tetragonal Al2Co3Mo in P4/mmm, no. 123 by r2SCAN → bare Drude plasma energy 4.12 eV, minimum unscreened ħω_p over polarizations 3.17 eV, lowest plasmon frequency 20.91 eV, solar-weighted absorptance of an optically thick sample 44 %, VLT (10 nm film) 22 %, hyperbolic bandwidth 0.00 eV